Task: estimate the PET-MAD-S 1.6 (machine-learned potential) result for ordered Sn0.25Si0.5Ge0.25 [Cm].
Answer: mixing enthalpy with respect to C2/m Si3Ge and C2/m Sn3Ge 65.22 meV/atom

Q: What does HSE06 give for ordered Sn0.625Si0.125Ge0.25 [Cm]?
A: The mixing enthalpy with respect to C2/m Si3Ge and C2/m Sn3Ge is 26.22 meV/atom.